{"compound": "AlInO3", "space_group": "R3c, No. 161", "system": "-4.5% [11-20] uniaxial strain", "method": "DFT (LDA)", "lowest zone-center optical phonon frequency (negative if imaginary) [cm-1]": 150.7}
{"compound": "In4P3As", "space_group": "P3m1, No. 156", "method": "GFN1-xTB (tight binding)", "lowest zone-center optical phonon frequency (negative if imaginary) [cm-1]": 28.93}
{"compound": "ScInGaN3", "space_group": "I4mm, No. 107", "method": "SevenNet-l3i5 (machine-learned potential)", "lowest zone-center optical phonon frequency (negative if imaginary) [cm-1]": -146.4}
{"compound": "ScInGa2O6", "space_group": "P-3m1, No. 164", "method": "DFT-PBEsol", "lowest zone-center optical phonon frequency (negative if imaginary) [cm-1]": 95.26, "relative permittivity ε_r (electronic contribution, averaged over directions)": 4.515, "long-wavelength refractive index n_∞ averaged over polarisation directions": 2.125, "extraordinary minus ordinary refractive index": -0.016}